Simulation summary

Calculations on tetragonal Li2MgGeSe4 (space group I-42m) with HSE06 yield a calculated VBM–CBM gap of 2.77 eV.
Calculations on the (210) surface of CoP (space group Pnma) with r2SCAN yield an E_vac − EF of 5.20 eV.
Calculations on CaCu3Ti2Ta2O12 (space group Pn-3) with r2SCAN yield a formation energy of -2.56 eV atom⁻¹.
Calculations on monoclinic Nb2WRe5N12 (space group Cm) with r2SCAN yield a density ρ of 11.08 g cm⁻³, a decomposition energy (negative if stable) of 39 meV/atom, a cohesive energy per atom of 6.16 eV atom⁻¹ and an electronic density of states at the Fermi level N(EF) of 0.32 per eV per atom.
With r2SCAN+rVV10, we obtain for the (131) surface of orthorhombic RbTe3 (space group Cmcm) a surface energy of 0.23 J/m².
Calculations on orthorhombic Li3AlGeSe5 (space group Pna2_1) with r2SCAN yield a magnetic moment of 0.00 μ_B/atom.
With r2SCAN+rVV10, we obtain for DyY3S6 (space group P21/m) a decomposition energy (negative if stable) of 7 meV/atom.
With HSE06, we obtain for tetragonal PbCd14Te16 (space group P-42m) a calculated VBM–CBM gap of 0.64 eV.